## thermal ABC-type ALD of CoSi2 (A = Co(CO)3(NO), B = SiH4, C = H2) on Si-terminated CoSi2(111), doses: 10 Pa for 2 s then 100 Pa for 10 s then 100 Pa for 10 s, with 5 s purges
a mean-field microkinetic model on r2SCAN+rVV10//rev-vdW-DF2 (worse than guessing on published processes) results
remark: this model missed its lab check; the model has no sink for the precursor's carbon, so any that stays limits growth; no growth of CoSi2, with solid Si3N4 favoured; that may be false, as this functional puts deposition too far uphill
net growth per cycle of cobalt at a deposition temperature of 200 °C: 0.00 atoms/nm²
net growth per cycle of silicon at a deposition temperature of 200 °C: 0.00 atoms/nm²

## thermal ALD of CoSi on Co/Si-terminated CoSi(100) using CoCl2 and then Si3H8, doses: 10 Pa for 2 s then 100 Pa for 10 s, with 5 s purges
a mean-field microkinetic model on optB88-vdW//rev-vdW-DF2 (worse than guessing on published processes) results
remark: this model missed its lab check; growth from the precursor alone may be false; some by-products' volatility is assumed; no growth of CoSi; that may be false, as this functional puts deposition too far uphill
net growth per cycle of cobalt at a deposition temperature of 100 °C: 0.071 atoms/nm²
net growth per cycle of silicon at a deposition temperature of 100 °C: 0.14 atoms/nm²